Simulation summary

## NaCl-type vanadium(II) oxide, cell parameters taken from VN
LAK results
near-Fermi-level density of states (DOS, window half-width ≈ 0.2 eV): 0.699 states/eV per atom
average Fermi velocity: 2.003 10⁵ m/s
spin polarization near the Fermi level: 75.85 %
max. atomic spin moment ms: 2.421 Bohr magnetons

## Nb3WC2N2 (Pm)
r2SCAN results
near-Fermi-level density of states (DOS, window half-width ≈ 0.2 eV): 0.366 states/eV per atom

## Cu5AuSn2 (Amm2)
LDA results
near-Fermi-level density of states (DOS, window half-width ≈ 0.2 eV): 0.247 states/eV per atom

## ordered PtPdGe0.5Si1.5 (Pm), (001) biaxial strain, ε = -0.8%
rev-vdW-DF2 results
near-Fermi-level density of states (DOS, window half-width ≈ 0.2 eV): 0.279 states/eV per atom

## AlLiGe (F-43m)
LDA results
near-Fermi-level density of states (DOS, window half-width ≈ 0.2 eV): 0.030 states/eV per atom
GH: 54.30 GPa
modulus of elasticity (Hill average): 126.8 GPa
elastic constant C11: 126.0 GPa
elastic constant C12: 32.19 GPa
elastic constant C44: 59.86 GPa

## AlB2-type HfB2 (P6/mmm), -1.6% uniaxial strain along [0001]
optB88-vdW results
near-Fermi-level density of states (DOS, window half-width ≈ 0.2 eV): 0.102 states/eV per atom
strain energy: 3.165 meV atom⁻¹
stress along the uniaxial loading direction (positive for tension): -6.521 GPa

## L10 ZnPt (P4/mmm)
PW91+SOC results
near-Fermi-level density of states (DOS, window half-width ≈ 0.2 eV): 0.233 states/eV per atom

## GeSSe (P3m1), +1% uniaxial strain along [11-20]
LDA results
near-Fermi-level density of states (DOS, window half-width ≈ 0.2 eV): 0.211 states/eV per atom
strain energy: 0.626 meV atom⁻¹
stress along the uniaxial loading direction (positive for tension): 0.995 GPa

## hcp palladium
r2SCAN+rVV10 results
near-Fermi-level density of states (DOS, window half-width ≈ 0.2 eV): 2.166 states/eV per atom
average Fermi velocity: 2.661 10⁵ m/s

## ordered Ta0.75Nb0.25C (Cmmm), -3% uniaxial deformation along [010], cell otherwise fixed
revTPSS results
near-Fermi-level density of states (DOS, window half-width ≈ 0.2 eV): 0.321 states/eV per atom

## SiAl6 (C2/m), cell parameters taken from GaAl6
PBEsol results
remark: doubtful: the k-mesh, or the interpolation on it, may be too coarse
near-Fermi-level density of states (DOS, window half-width ≈ 0.2 eV): 0.400 states/eV per atom

## PtCu4Al2 (R3m)
TPSS results
near-Fermi-level density of states (DOS, window half-width ≈ 0.2 eV): 0.331 states/eV per atom

## ordered Hf0.5Ti0.5Se2 (C2/m), (001) biaxial strain, ε = -0.75%
LDA results
near-Fermi-level density of states (DOS, window half-width ≈ 0.2 eV): 0.213 states/eV per atom

## RhRu9 (P-6m2), (0001) biaxial strain, ε = -3%
r2SCAN results
near-Fermi-level density of states (DOS, window half-width ≈ 0.2 eV): 0.774 states/eV per atom
strain energy: 59.32 meV atom⁻¹
mean biaxial stress (tension positive): -24.97 GPa

## VBiS4 (P-6m2), ε_[11-20] = +1.6%, uniaxial
LDA results
near-Fermi-level density of states (DOS, window half-width ≈ 0.2 eV): 0.821 states/eV per atom
spin polarization near the Fermi level: -27.19 %
max. atomic spin moment ms: 0.573 Bohr magnetons

## MoRu2Nb (P4mm)
PW91 results
near-Fermi-level density of states (DOS, window half-width ≈ 0.2 eV): 1.135 states/eV per atom
average Fermi velocity: 2.876 10⁵ m/s